First-principles data

Q: What does r²SCAN+rVV10 give for the reaction Cl* + H* → HCl(g) (recombinative desorption) at two top atoms that face each other across a trough (Si-Cl and Ge-H) on otherwise H-covered Si(110) (1.25 nm² cell)?
A: The zero-point correction to the activation barrier is -0.09 eV and the zero-point correction to the reaction energy (to the separated products) is -0.07 eV.

Q: What does r²SCAN+rVV10 give for the reaction N-H* + WF6 → N-WF5* + HF (first ligand exchange) on α-cristobalite SiO2(101) with NH2 at an areal density of 4.9 × 10¹⁴ cm⁻² (calculated in a cell of 1.63 square nanometers) (remark: the surface is metastable, as it has a lower form)?
A: The zero-point correction to the activation barrier (from the adsorbed state) is -0.11 eV, the zero-point correction to the transition-state energy (relative to the separated reactants) is -0.01 eV, the zero-point correction to the adsorption energy before reaction is 0.10 eV and the zero-point correction to the reaction energy (from the separated reactants to the separated products) is -0.12 eV.

Q: What does r²SCAN+rVV10 give for the etch step (*NH)2(*O)Si(OH) + HF(g) + NH3(g) → (*NH)(*O)SiF(OH) + *NH2 + NH3(g) (HF breaking the Si-N back bond, with NH3 as the proton's relay) on amorphous Si2N2O surface with 1.7 NH2/nm², 3.4 OH/nm² and 3.4 NH/nm² (reacting Si: initial d(Si-O) = 1.62, 1.66 Å, d(Si-N) = 1.70, 1.73 Å, 1.73 Å bond broken, 1.18 nm² supercell) (remark: a proton is already shared or passed in the adsorbed state; one patch of a glass that a learned potential made; one site of one small amorphous model; the surface is metastable, as it has a lower form)?
A: The zero-point correction to the activation barrier (from the adsorbed state) is 0.02 eV and the zero-point correction to the co-adsorption energy of both molecules before reaction is 0.22 eV.

Q: What does r²SCAN+rVV10 give for the etch step (*Ge)(*GeH)2GeH + NH3(g) → (*GeH)2GeH(NH2) + *GeH (NH3 breaking the Ge-Ge back bond) on Ge(110):H (1 H per top Ge) (computational cell spanning 1.36 nm² in the surface plane)?
A: The zero-point correction to the activation barrier (from the adsorbed state) is -0.10 eV, the zero-point correction to the transition-state energy (relative to the separated reactants) is -0.07 eV, the zero-point correction to the adsorption energy before reaction is 0.03 eV and the zero-point correction to the reaction energy (from the separated reactants to the product) is -0.05 eV.

Q: What does r²SCAN+rVV10 give for the etch step ClF(g) → Cl (on the site's neighbour Si and a further Si) + F (on the site's own Si), with the surface's Si-Si parted, and Si-Cl formed (the first reaction of ClF near the Si-Si dimer bond of (*Si)2(*SiCl)SiCl) on Si(100)-(2×1), with one Cl on each dimer atom (1.18 nm² cell) (remark: a state is metallic, and so sensitive to the k-mesh)?
A: The zero-point correction to the activation barrier (from the adsorbed state) is -0.04 eV and the zero-point correction to the transition-state energy (relative to the separated reactants) is -0.02 eV.